DFT results

- monoclinic HfO2 (P21/c), point defect Ru_i, spin-polarized, total moment 1 μB at charge state +1 and 0 μB at charge state 0: r²SCAN (remark: the host also self-traps holes; such values missed their lab check) emission width at 0 K (hole capture at charge 0) 0.45 eV